First-principles data

Ag$_{2}$Ba$_{2}$HfSe$_{5}$ (space group No. 12), holes by HSE06 + SOC -> (S²σ/τ)_max at T = 300 K 2.9 ×10¹⁰ W/(m K² s)
CaMgP$_{2}$Se$_{6}$ (space group No. 146) by r2SCAN+rVV10 and r2SCAN -> hole effective mass including the polaron correction 1.9 mₑ